Calculated properties

According to r2SCAN, the aluminum–vacancy complex (Al_La–V_O) in hexagonal La2O3 (q = 0, 4-fold coordinated O site, host O–La bond lengths 2.37–2.45 Å) (remark: such values missed their lab check, which had only other elements) has a defect-induced change in the 3d binding energy of one lanthanum atom 2.8 Å from the center of the defect (initial-state model, relative to the perfect crystal) of -0.03 eV, a ΔEB(La 3d) relative to the perfect crystal (initial state, mean of 2 atoms 3.1 Å from the defect centre) of 0.15 eV, a defect-induced change in the 3d binding energy of one lanthanum atom 3.8 Å from the center of the defect (initial-state model, relative to the perfect crystal) of 0.10 eV, a ΔEB(La 3d) relative to the perfect crystal (initial state, mean of 2 atoms 3.9 Å from the defect centre) of 0.01 eV and a ΔEB(La 3d) relative to the perfect crystal (initial state, mean of 2 atoms 5.6 Å from the defect centre) of -0.35 eV.